Calculated properties

Task: estimate the DFT-PBE result for PbSi3C2Ge2 (P3m1, no. 156).
Answer: electronic density of states near the Fermi level (within about 0.2 eV) 0.119 states/eV per atom

Q: What does DFT-PBE give for δ2-MoN (under +4.5% shear between [0001] and [11-20])?
A: The electronic density of states near the Fermi level (within about 0.2 eV) is 0.471 states/eV per atom and the average Fermi velocity is 6.791 10⁵ m/s.

Task: estimate the DFT-PBE result for Sc2TaAsN4 (P-6m2, no. 187) (same cell size and shape as Sc2TaSbN4) (remark: doubtful).
Answer: electronic density of states near the Fermi level (within about 0.2 eV) 0.111 states/eV per atom

Task: estimate the r²SCAN+rVV10 result for ZrSiTe (P4/nmm, no. 129).
Answer: electronic density of states near the Fermi level (within about 0.2 eV) 0.223 states/eV per atom